According to r²SCAN, SnIn₂Se (110) [No. 122] (film 6.7 angstroms in thickness) has an E_surf of 0.4 J/m^2.